First-principles data

AuSbSn8 (space group C222) was studied in GGA-PBE, where its lattice constant a equals 6.668 Å, its lattice constant b equals 12.51 Å, its lattice constant c equals 6.792 Å, its density equals 7.435 g/cm³ and its mean distance to the nearest neighbour equals 2.950 Å.